DFT results

Task: estimate the HSE result for defect complex V_O + 2 H near the heterointerface of an amorphous Al₂O₃ film on amorphous InGa₃Zn₂O₈ (2.6 Å from interface 1 on the amorphous InGa₃Zn₂O₈ side) (remark: one site in one model; shallow levels aren't counted; the passivant doesn't stay bonded at the defect; includes a wider rearrangement of the stack; its depth differs with its charge).
Answer: stable charge state at the a-InGa₃Zn₂O₈ VBM 4 e and equilibrium charge state at E_F = E_C in a-InGa₃Zn₂O₈ 2 e

Q: What does TASK give for an O vacancy with added H near the interface of amorphous HfO2 on amorphous InGa3Zn2O8 (2.5 Å into the amorphous InGa3Zn2O8 from interface 1) (remark: one site in one model; shallow levels aren't counted; the passivant doesn't stay bonded at the defect; includes a wider rearrangement of the stack)?
A: The stable charge state at the a-InGa₃Zn₂O₈ VBM is 3 e and the equilibrium charge state at E_F = E_C in a-InGa₃Zn₂O₈ is 1 e.